stishovite (SiO2) [P42/mnm], Ga substituting for Si, 1 in 8; GGA-PBE (remark: doubtful: it includes the strain energy of another functional's geometry); substitution energy 4.7 eV